Calculated properties

| Crystal | Symmetry | System | Theory | Result |
|---|---|---|---|---|
| Gd2(C3H2O6)3·6H2O | R32 | (0001) surface, ending in 3 H over 3 H, 3 O and Gd | r2SCAN+rVV10 | outward displacement of the outermost H atoms relative to the slab centre -0.72 Å |
| tetragonal VAuGa(101) surface | P4/nmm | Au termination above V | r2SCAN | work function φ 3.91 eV |